Calculated properties

| crystal | symmetry | case | method | remark | hole mass (harmonic mean over directions) [m_e] |
|---|---|---|---|---|---|
| ordered PbS0.5Se0.25Te0.25 | P2/m | - | revTPSS | doubtful: the gap is so narrow that the bands may be inverted | 0.119 |
| ScAlO3 | R32 | +2% strain applied along the [0001] axis | vdW-DF | doubtful | 1.764 |
| CdSnSi2O7 | C2 | under biaxial strain of +1.5% in the (001) plane | r2SCAN+rVV10 | - | 1.855 |
| S | P3_121 | - | PBEsol+D3 | - | 0.765 |